Calculated properties

According to r2SCAN meta-GGA, B7N4P3 [I-4m2] (remark: doubtful) has a hole effective mass mh* harmonically averaged over directions of 0.344 m_0.
At the r2SCAN meta-GGA level, ordered Mg0.4Cd0.6S0.6Te0.4 [R3m] (-0.8% strain applied along the [11-20] axis) shows a strain energy Es of 0.265 meV/atom and a uniaxial tensile stress (negative in compression) of -0.379 GPa.
According to DFT-LDA, Lu2S [P4/nmm] has a N(E) within ~0.2 eV of EF of 0.617 states/eV per atom.
According to revTPSS, Ti2Ru3Ga [P4/mmm] has a theoretical band gap of 0.0 eV.